Compound & System & Theory & Remark & Surface energy per unit area (mean of both faces) [J/m^2] \\
\hline
slab model of the orthorhombic Pbcn ZrO2 (011) surface (free-standing, 7 cation layers) & indices in the a, b, c = 5.0, 5.6, 5.2 Å setting, adsorbate-free & HSE06 on r²SCAN+rVV10 geometries & not checked against measurements; the Pbcn crystal isn't quite a minimum; it may have no barrier to the lower form; only metastable & 1.60 \\